wurtzite Al0.83Sc0.17N with La on 4.17% of the cation sites, stress-free, one quasi-random Al38Sc8La2N48 cell, uniform polarization reversal through the layered hexagonal structure; r2SCAN+rVV10 (remark: this method missed its lab check; real films switch at far lower fields); intrinsic coercive field from the path's steepest slope (forward) 24.1 MV/cm; intrinsic coercive field from the path's steepest slope (backward) 24.4 MV/cm
wurtzite Al₀.₆₇Sc₀.₃₃N:Ca (12.5% of cation sites) with compensating N vacancies (4.17% of N sites), zero external stress, single Al₂₆Sc₁₆Ca₆N₄₆ SQS cell, concerted ferroelectric switching via layered hexagonal geometry; DFT (r2SCAN) (remark: the same calculation in r2SCAN+rVV10 missed its lab check; real films switch at far lower fields); intrinsic coercive field from the path's steepest slope (forward) 9.7 MV/cm; intrinsic coercive field from the path's steepest slope (backward) 6.6 MV/cm
Pca2₁ HfO₂ with 3.12% Ba on cation sites, compensated by vacancies on 1.56% of O sites, 0 GPa, one Hf₃₁BaO₆₃ quasirandom supercell, spatially uniform +P to −P switching, tetragonal pathway; DFT (r2SCAN) (remark: the same calculation in r2SCAN+rVV10 missed its lab check; real films switch at far lower fields); intrinsic coercive field from the path's steepest slope (forward) 15.3 MV/cm; intrinsic coercive field from the path's steepest slope (backward) 8.5 MV/cm
wurtzite AlN with Ca on 8.33% of the cation sites and Ti on 8.33% of the cation sites, stress-free, one quasi-random Al40Ca4Ti4N48 cell, uniform polarization reversal through the layered hexagonal structure; DFT (LDA) (remark: the same calculation in r2SCAN+rVV10 missed its lab check; real films switch at far lower fields); intrinsic coercive field from the path's steepest slope (forward) 20.0 MV/cm; intrinsic coercive field from the path's steepest slope (backward) 18.9 MV/cm
Pca2₁ Hf₀.₂₅Zr₀.₇₅O₂ with an uncompensated oxygen-vacancy concentration of 4.69% of the O sublattice, 0 GPa, one Zr₂₄Hf₈O₆₁ quasirandom supercell, spatially uniform +P to −P switching, tetragonal pathway; DFT-PBEsol (remark: the same calculation in r2SCAN+rVV10 missed its lab check; real films switch at far lower fields); intrinsic coercive field from the path's steepest slope (forward) 12.9 MV/cm; intrinsic coercive field from the path's steepest slope (backward) 12.9 MV/cm
Te-doped polar orthorhombic ZrO₂ (Pca2₁) with Te on 6.25% of cation sites, zero stress, single Zr₃₀Te₂O₆₄ SQS, homogeneous polarization switching via Pbcm, O ions crossing the cation planes; DFT-PBEsol (remark: the same calculation in r2SCAN+rVV10 missed its lab check; real films switch at far lower fields); intrinsic coercive field from the path's steepest slope (forward) 15.7 MV/cm; intrinsic coercive field from the path's steepest slope (backward) 15.6 MV/cm
polar orthorhombic (Pca21) HfO2 with Al on 6.25% of the cation sites, Sc on 6.25% of the cation sites and compensating vacancies on 3.12% of the O sites, stress-free, one quasi-random Hf28Al2Sc2O62 cell, uniform polarization reversal with oxygen crossing the cation planes, through Pbcm; DFT-PBEsol (remark: the same calculation in r2SCAN+rVV10 missed its lab check; real films switch at far lower fields); intrinsic coercive field from the path's steepest slope (forward) 17.4 MV/cm; intrinsic coercive field from the path's steepest slope (backward) 15.8 MV/cm
polar orthorhombic (Pca21) Hf0.5Zr0.5O2 with Co on 3.12% of the cation sites and compensating vacancies on 1.56% of the O sites, stress-free, one quasi-random Zr16Hf15CoO63 cell, uniform polarization reversal through the tetragonal structure; r2SCAN+rVV10 (remark: this method missed its lab check; real films switch at far lower fields); intrinsic coercive field from the path's steepest slope (forward) 11.3 MV/cm; intrinsic coercive field from the path's steepest slope (backward) 10.4 MV/cm
Gd/Ta co-substituted Pca2₁ Hf₀.₅Zr₀.₅O₂ (Gd on 3.12% of cation sites, Ta on 3.12% of cation sites), zero stress, single Hf₁₅Zr₁₅GdTaO₆₄ SQS cell, homogeneous polarization switching with polar and spacer layers interchanged; r2SCAN+rVV10 (remark: this method missed its lab check; another path to the same state is lower; real films switch at far lower fields); intrinsic coercive field from the path's steepest slope (forward) 14.6 MV/cm; intrinsic coercive field from the path's steepest slope (backward) 15.4 MV/cm
Pca2₁ Hf₀.₅Zr₀.₅O₂ with 6.25% Ni on cation sites, compensated by vacancies on 3.12% of O sites, 0 GPa, one Hf₁₅Zr₁₅Ni₂O₆₂ quasirandom supercell, spatially uniform +P to −P switching, tetragonal pathway; r2SCAN+rVV10 (remark: this method missed its lab check; the tetragonal structure is distorted; real films switch at far lower fields); intrinsic coercive field from the path's steepest slope (forward) 11.4 MV/cm; intrinsic coercive field from the path's steepest slope (backward) 16.7 MV/cm
Pca2₁ HfO₂ with 3.12% Sr on cation sites, compensated by vacancies on 1.56% of O sites, (111) layer under equibiaxial strain of +3%, one Hf₃₁SrO₆₃ special quasi-random cell, domain-wall-free switching through Pbcm with oxygen displaced across the cation layers; DFT (LDA) (remark: the same calculation in r2SCAN+rVV10 missed its lab check; real films switch at far lower fields); intrinsic coercive field from the path's steepest slope (forward) 20.8 MV/cm; intrinsic coercive field from the path's steepest slope (backward) 18.9 MV/cm
polar orthorhombic (Pca21) ZrO2 with Sn on 25% of the cation sites, stress-free, one quasi-random Zr24Sn8O64 cell, uniform polarization reversal through the tetragonal structure; r2SCAN+rVV10 (remark: this method missed its lab check; real films switch at far lower fields); intrinsic coercive field from the path's steepest slope (forward) 14.6 MV/cm; intrinsic coercive field from the path's steepest slope (backward) 8.2 MV/cm
Pca2₁ ZrO₂ with 3.12% Pb on cation sites, compensated by vacancies on 1.56% of O sites, zero stress, single Zr₃₁PbO₆₃ SQS cell, homogeneous polarization switching with polar and spacer layers interchanged; DFT (r2SCAN) (remark: the same calculation in r2SCAN+rVV10 missed its lab check; real films switch at far lower fields); intrinsic coercive field from the path's steepest slope (forward) 9.0 MV/cm; intrinsic coercive field from the path's steepest slope (backward) 7.1 MV/cm
polar orthorhombic (Pca21) ZrO2, (111) film at +2% biaxial strain, uniform polarization reversal with the polar and spacer layers swapping roles; r2SCAN+rVV10 (remark: this method missed its lab check; another path to the same state is lower; real films switch at far lower fields); intrinsic coercive field from the path's steepest slope (forward) 13.1 MV/cm; intrinsic coercive field from the path's steepest slope (backward) 13.2 MV/cm
Pca21-phase Hf₀.₅Zr₀.₅O₂ doped with 6.25% La and 6.25% Al (cation-site basis) and containing 3.12% compensating O vacancies (O-site basis), zero stress, single Hf₁₄Zr₁₄La₂Al₂O₆₂ SQS cell, homogeneous polarization switching with polar and spacer layers interchanged; DFT-PBEsol (remark: the same calculation in r2SCAN+rVV10 missed its lab check; the polar phase is strongly distorted; includes an atom's hop to another site; real films switch at far lower fields); intrinsic coercive field from the path's steepest slope (forward) 4.4 MV/cm; intrinsic coercive field from the path's steepest slope (backward) 4.4 MV/cm
Ge-doped polar orthorhombic Hf₀.₅Zr₀.₅O₂ (Pca2₁) with Ge on 6.25% of cation sites, (001) layer under equibiaxial strain of -2%, one Hf₁₅Zr₁₅Ge₂O₆₄ special quasi-random cell, domain-wall-free polarization reversal through the tetragonal phase; DFT-PBEsol (remark: the same calculation in r2SCAN+rVV10 missed its lab check; real films switch at far lower fields); intrinsic coercive field from the path's steepest slope (forward) 9.5 MV/cm; intrinsic coercive field from the path's steepest slope (backward) 10.8 MV/cm